Calculated properties

MgZn$_7$Se$_8$ in F$\bar{4}$3m, Cr-on-Zn substitution (Cr$_{\mathrm{Zn}}$), chemically ordered alloy, 4b site, 4 Se neighbors, mean bond length 2.47 Å by HSE06 (remark: less sure for a partly filled d or f shell; the host's gap may be too narrow; this method missed its lab check) → transition level above valence band (+1/0) 0.48 eV, transition level below conduction band (+1/0) 2.02 eV, transition level above valence band (0/-1) 2.22 eV, transition level below conduction band (0/-1) 0.28 eV
m-hafnium(IV) oxide, C-on-O substitution paired with a missing O atom (C$_{\mathrm{O}}$–v$_{\mathrm{O}}$), 4-fold Hf-coordinated O site (mean distance 2.20 Å) and 3-fold Hf-coordinated O site (mean distance 2.08 Å), total magnetic moment 1 μB for q = -1 and 0 μB for q = -2, metastable configuration for q = -2 by HISS (remark: this method missed its lab check) → transition level above valence band (-1/-2) 5.65 eV, transition level below conduction band (-1/-2) 0.92 eV
Ni atom inserted into amorphous GeO$_2$, most stable site in each amorphous cell, cell-averaged by PBEsol on r²SCAN geometries (remark: not checked against measurements; a learned potential made the glass; charge or spin leaves the guest in some cells; an electronic state is unsure; inside a band) → transition level above valence band (+3/+2) -0.79 eV
α-aluminum(III) oxide, Ni-on-Al substitution (Ni$_{\mathrm{Al}}$), total magnetic moment 0 μB for q = +1 and 1 μB for q = 0 by DD-r²SCAN → transition level above valence band (+1/0) 1.90 eV, transition level below conduction band (+1/0) 8.25 eV
wurtzite beryllium monoxide, Er-on-Be substitution (Er$_{\mathrm{Be}}$) by G0W0@r²SCAN + r²SCAN relaxation energies (remark: a charge may not be stable; the host's gap may be too narrow; not converged with the cell's size; not checked against measurements; 4f levels left out) → transition level above valence band (-1/-2) 9.59 eV
diamond cubic Si in Fd-3m, Pt on Si's site next to interstitial Si, net spin 1 μB at charge +1 and 0 μB at charge 0 by DD-r²SCAN (remark: it has rearranged away from the named sites) → transition level above valence band (+1/0) 0.04 eV, transition level below conduction band (+1/0) 1.11 eV
zinc blende SiGe, Au-on-Si substitution (Au$_{\mathrm{Si}}$), alloy with ordered site occupancies, energetically preferred defect structure taken separately for each charge by DD-r²SCAN (remark: the spin is unsure; not checked against measurements) → transition level above valence band (0/-1) 0.48 eV, pressure coefficient of the transition level's height above the valence band (0/-1) 0 meV/GPa, pressure coefficient of the transition level's depth below the conduction band (0/-1) -16 meV/GPa
Zn substituting for Se in free-standing monolayer 2H-WSe$_2$ by dielectric-dependent range-separated hybrid r²SCAN (remark: such values missed their lab check) → transition level above valence band (+1/0) 0.50 eV, transition level below conduction band (+1/0) 2.08 eV, transition level relative to the vacuum level (+1/0) -5.27 eV, transition level above valence band (0/-1) 1.74 eV, transition level below conduction band (0/-1) 0.84 eV, transition level relative to the vacuum level (0/-1) -4.03 eV
zinc-blende InSb in F-43m, interstitial Li by r²SCAN+rVV10 with HSE06 band edges + a hydrogenic model with r²SCAN's band mass (remark: an unsure finite-size correction; a lower state may be missing; spin-orbit coupling matters here, and is left out; this method missed its lab check) → transition level above valence band (+1/0) 0.36 eV, transition level below conduction band (+1/0) 0.00 eV
Mg$_3$CdTe$_4$ in P$\bar{4}$3m, Sn-on-Te substitution (Sn$_{\mathrm{Te}}$), ordered alloy by r²SCAN+rVV10 with HSE06 band edges (remark: spin-orbit coupling matters here, and is left out; an unsure finite-size correction; the host's gap may be too narrow) → transition level above valence band (+4/+2) 0.40 eV, transition level below conduction band (+4/+2) 2.35 eV
hafnium zirconate in Pc, F-on-O substitution paired with a Ta-on-Hf substitution (F$_{\mathrm{O}}$–Ta$_{\mathrm{Hf}}$), alloy with ordered site occupancies, energetically preferred defect structure taken separately for each charge by DD-r²SCAN (remark: the pair may not be bound; its two charges lie on unlike sites or axes; not checked against measurements) → transition level above valence band (+2/+1) 4.77 eV, pressure coefficient of the transition level's height above the valence band (+2/+1) 4 meV/GPa, pressure coefficient of the transition level's depth below the conduction band (+2/+1) 10 meV/GPa
beta-gallium sesquioxide, Hf-on-Ga substitution paired with a missing Ga atom (Hf$_{\mathrm{Ga}}$–v$_{\mathrm{Ga}}$), at Ga sites with 4 O neighbors (average 1.84 Å) and 4 O neighbors (average 1.84 Å), spin moment 2 μB in the 0 charge state and 1 μB in the -1 charge state by r²SCAN (remark: it has rearranged away from the named sites; one charge is never the lowest (negative U); this method missed its lab check) → transition level above valence band (0/-1) 1.03 eV, transition level below conduction band (0/-1) 1.99 eV
zinc monoxide, F-on-O substitution paired with the H interstitial (F$_{\mathrm{O}}$–H$_{\mathrm{i}}$), total magnetic moment 1 μB for q = +1 and 0 μB for q = 0 by r²SCAN (remark: one charge is never the lowest (negative U); the pair isn't bound at some charges; this method missed its lab check) → transition level above valence band (+1/0) 0.35 eV, transition level below conduction band (+1/0) 0.91 eV
4H-carborundum, As-on-Si substitution paired with a Cl-on-C substitution (As$_{\mathrm{Si}}$–Cl$_{\mathrm{C}}$), at the h site of Si and the k site of C, spin moment 1 μB in charge state +3 and 0 μB in charge state +2 by DD-r²SCAN (remark: the pair isn't bound at some charges) → transition level above valence band (+3/+2) 1.03 eV, transition level below conduction band (+3/+2) 2.47 eV
cubic lanthanum sesquioxide, In-on-La substitution (In$_{\mathrm{La}}$), at the 8a Wyckoff position with 6 O nearest neighbours, average distance 2.45 Å by r²SCAN with HSE06 band edges (remark: r2SCAN misplaces the host's 4f levels; the host's gap may be too narrow) → transition level above valence band (0/-2) 3.86 eV, transition level below conduction band (0/-2) 1.07 eV
argutite (germanium(IV) oxide), N-on-O substitution (N$_{\mathrm{O}}$), total magnetic moment 1 μB for q = 0 and 0 μB for q = -1 by HISS (remark: this method missed its lab check) → transition level above valence band (0/-1) 2.96 eV, transition level below conduction band (0/-1) 2.08 eV
β-trisilicon tetranitride in P6$_3$/m, Ge-on-Si substitution paired with a missing N atom (Ge$_{\mathrm{Si}}$–v$_{\mathrm{N}}$), minimum-energy configuration at every charge state by r²SCAN (remark: its two charges lie on unlike sites or axes; not checked against measurements) → transition level above valence band (+1/0) 1.95 eV, pressure coefficient of the transition level's height above the valence band (+1/0) -4 meV/GPa, pressure coefficient of the transition level's depth below the conduction band (+1/0) 19 meV/GPa
α-quartz silicon(IV) oxide in P3$_2$21, C-on-Si substitution paired with a Sn-on-Si substitution (C$_{\mathrm{Si}}$–Sn$_{\mathrm{Si}}$), minimum-energy configuration at every charge state by DD-r²SCAN (remark: its two charges lie on unlike sites or axes; not checked against measurements) → transition level above valence band (+1/0) 2.66 eV, pressure coefficient of the transition level's height above the valence band (+1/0) -86 meV/GPa, pressure coefficient of the transition level's depth below the conduction band (+1/0) 215 meV/GPa
wurtzite cadmium(II) selenide, Bi-on-Se substitution (Bi$_{\mathrm{Se}}$) by HSE06 (remark: spin-orbit coupling matters here, and is left out; not checked against measurements) → transition level above valence band (+3/+1) 0.41 eV, transition level below conduction band (+3/+1) 1.17 eV, transition level above valence band (+1/0) 0.57 eV, transition level below conduction band (+1/0) 1.02 eV, transition level above valence band (0/-1) 1.07 eV, transition level below conduction band (0/-1) 0.51 eV
zircon-type ZrSiO$_4$, Ga-on-Si substitution (Ga$_{\mathrm{Si}}$) by DD-RSH-CAM (remark: the carriers may be the host's own; a charge may not be stable; this method missed its lab check) → transition level above valence band (+1/0) 1.51 eV, transition level below conduction band (+1/0) 6.49 eV
Aurivillius-phase strontium bismuth tantalum oxide in Cmc2$_1$, Ag-on-Bi substitution (Ag$_{\mathrm{Bi}}$) by r²SCAN with HSE06 band edges (remark: less sure for a partly filled d or f shell; the host's gap is unsure) → transition level above valence band (+3/+2) 0.84 eV, transition level below conduction band (+3/+2) 2.92 eV, transition level above valence band (+2/0) 0.88 eV, transition level below conduction band (+2/0) 2.88 eV, transition level above valence band (0/-2) 1.67 eV, transition level below conduction band (0/-2) 2.10 eV
complex of two neighboring C_S defects, one in each S plane, in free-standing single-layer 2H-MoS$_2$ by dielectric-dependent range-separated hybrid r²SCAN (remark: such values missed their lab check) → transition level above valence band (+1/0) 0.24 eV, transition level below conduction band (+1/0) 2.52 eV, transition level relative to the vacuum level (+1/0) -6.42 eV, transition level above valence band (0/-1) 1.35 eV, transition level below conduction band (0/-1) 1.40 eV, transition level relative to the vacuum level (0/-1) -5.30 eV
2H-molybdenum(IV) telluride, Pt-on-Mo substitution (Pt$_{\mathrm{Mo}}$) by r²SCAN+rVV10 with HSE06 band edges (remark: spin-orbit coupling matters here, and is left out; less sure for a partly filled d or f shell) → transition level above valence band (+1/0) 0.49 eV, transition level below conduction band (+1/0) 0.70 eV, transition level above valence band (0/-1) 0.80 eV, transition level below conduction band (0/-1) 0.39 eV
InAl$_3$As$_4$ in P$\bar{4}$3m, vanadium-on-In substitution, ordered alloy by r²SCAN with HSE06 band edges (remark: not converged with the cell's size; less sure for a partly filled d or f shell; a charge may not be stable; this method missed its lab check) → transition level above valence band (+1/0) 0.02 eV, transition level below conduction band (+1/0) 2.13 eV